Na3LiB2F10 (C2/m); vdW-DF-cx (remark: doubtful: the cell and its end members may not have kept one structure); mixing enthalpy with respect to I41/amd Li2BF5 and I41/amd Na2BF5 -2.918 meV/atom